[r²SCAN] amorphous oxide of Ga and Zn in the atomic ratio 1:1, O atom (bonded to 4 Zn; 3.14 Å from the defect) at an O vacancy (charge 0; the missing O was bonded to 2 Ga and 2 Zn; nearest metals Ga at 1.2 Å, Ga at 1.6 Å, Zn at 2.4 Å, Zn at 2.4 Å and Zn at 3.4 Å) (remark: not checked against measurements; a learned potential made the glass; with the core hole its sign may differ): O 1s binding energy shift in the initial-state approximation, relative to the O mean in the pristine film = -0.04 eV, O 1s BE shift (initial state only, same atom, defective minus pristine) = 0.12 eV
[rev-vdW-DF2] surface reaction SiHCl3(ad) → SiCl3(ad) + H(ad) on the Si termination of C54-TiSi2(111) in the presence of 8.8 preadsorbed Br atoms per nm², 1.36 nm² cell (remark: this method missed its lab check on clean surfaces' barriers; the layer has a lower arrangement that the search missed; the surface itself rearranges; the search may have missed a lower arrangement of the layer; may include a further rebuilding of the surface; the layer is metastable; the clean surface's value is doubtful): difference in gas-referenced transition-state energy between the covered and clean surfaces (covered − clean) = 1.64 eV
[HSE06 on r²SCAN geometries] a-InGaZnO (In:Ga:Zn = 4:1:1), In atom (bonded to 6 O; 3.02 Å from the defect) at interstitial H (charge +1; as a hydroxyl; nearest metals Ga at 2.6 Å, In at 2.6 Å, In at 2.8 Å, In at 3.0 Å and In at 3.3 Å) (remark: such values missed their lab check, which had only other elements; a learned potential made the glass; the structure isn't a minimum in HSE06; includes a lasting rearrangement of the glass): nuclear quadrupole interaction constant C_Q(¹¹⁵In) = 168 MHz
[ωB97M-V/SMD//B3LYP-D4] aqueous cleavage of the Si-O bond of Si(OH)-O at a bridgehead of the cage Si(OSiH2O)3SiH (a cluster model of SiO2) by water (helped by H3PO4), 3 further explicit waters, etchant at 1 mol/L, associative path (remark: this method missed its lab check): electronic complexation energy (reactant complex minus separated reactants) = -46.3 kJ/mol, relative electronic energy of TS1 (Si–O formation and H transfer, separated reactants set to zero) = 12.8 kJ/mol, ΔE_el(separated reactants → intermediate adduct) = 1.5 kJ/mol, electronic energy of the second transition state (Si–O bond breaking with hydrogen transfer) with respect to the isolated reactants = 15.8 kJ/mol, E_el(product complex) − E_el(separated reactants) = -37.1 kJ/mol